| Crystal | Symmetry | Method | Result |
|---|---|---|---|
| double perovskite Ba$_2$YSbO$_6$ | - | AFQMC on the volume (with the RPA's size correction) | AFQMC bulk modulus 140 GPa; volume from auxiliary-field quantum Monte Carlo 14.90 Å³/atom; relative change in cell volume on going from DFT to auxiliary-field QMC -0.7 % |
| NaYZn$_2$F$_8$ | No. 97 | AFQMC on the volume (with the RPA's size correction) | AFQMC bulk modulus 63.2 GPa; volume from auxiliary-field quantum Monte Carlo 12.14 Å³/atom; relative change in cell volume on going from DFT to auxiliary-field QMC -1.0 % |
| Be2Ge2AsP3 | C2 | AFQMC on the volume (with the RPA's size correction) | AFQMC bulk modulus 93.9 GPa; volume from auxiliary-field quantum Monte Carlo 17.86 Å³/atom; relative change in cell volume on going from DFT to auxiliary-field QMC -0.9 % |
| In$_3$AlF$_6$ | No. 71 | AFQMC on the volume (with the RPA's size correction) | AFQMC bulk modulus 29.3 GPa; volume from auxiliary-field quantum Monte Carlo 17.57 Å³/atom; relative change in cell volume on going from DFT to auxiliary-field QMC -1.3 % |
| CdBeO2 | I-42d | AFQMC on the volume (with the RPA's size correction) | AFQMC bulk modulus 139.4 GPa; volume from auxiliary-field quantum Monte Carlo 10.37 Å³/atom; relative change in cell volume on going from DFT to auxiliary-field QMC 0.2 % |
| CaAgBi | No. 186 | AFQMC on the volume (with the RPA's size correction) | AFQMC bulk modulus 43 GPa; volume from auxiliary-field quantum Monte Carlo 26.15 Å³/atom; relative change in cell volume on going from DFT to auxiliary-field QMC 0.2 % |
| BaCa2Sb2 | P-3m1 | AFQMC on the volume (with the RPA's size correction and r2SCAN+rVV10's curve) | AFQMC bulk modulus 36.8 GPa; volume from auxiliary-field quantum Monte Carlo 38.39 Å³/atom |
| Y$_2$TiWO$_8$ | No. 5 | AFQMC on the volume (with the RPA's size correction) | AFQMC bulk modulus 152.8 GPa; volume from auxiliary-field quantum Monte Carlo 11.85 Å³/atom; relative change in cell volume on going from DFT to auxiliary-field QMC -1.0 % |